{"formula": "interstitial C near the interface between nitrided SiO2 and the polar faces of 4H-SiC", "case": "0.6 Å into the amorphous SiO2 from interface 2, the C face, (000-1), of 4H-SiC against nitrided SiO2, bonded to 1 C + 3 Si at charge +2, bonded to 1 C + 2 Si at charge -4", "xc": "HISS", "remark": "one site in one model; includes a wider rearrangement of the stack; its depth differs with its charge; the same calculation in HSE06 missed its lab check", "thermodynamic transition level ε(+2/0) relative to the 4H-SiC valence band maximum [eV]": 0.53}